With r2SCAN+rVV10 with HSE06 band edges, we obtain for Al$_{6}$Ge$_{5}$ (11$\bar{2}$0) [R$\bar{3}$c] covered by Pd (100) [Fm$\bar{3}$m] (remark: this method failed a lab check: a barrier's change between two metals on one substrate) an electron barrier of 0.870 eV and a hole barrier of -0.0626 eV.